| Crystal | Case | Method | Remark | Transition-state Ni–P bond length for the bond being broken [Å] | abs(ν_imag) at the TS, rigid slab [cm^-1] | net QTAIM charge on the adsorbate in the transition state [e] | ZPE(TS) − ZPE(reactant state) [eV] |
|---|---|---|---|---|---|---|---|
| reaction Ni(PF₃)₄* → Ni(PF₃)₃* + PF₃* on Ni/Si-terminated NiSi(111) precovered with 3.9 CH₃ per nm² | 1.54 nm² surface supercell | rev-vdW-DF2 | the barrier may be too high, as the path starts above the reactants' lowest state | 2.36 | 37 | -0.28 | -0.04 |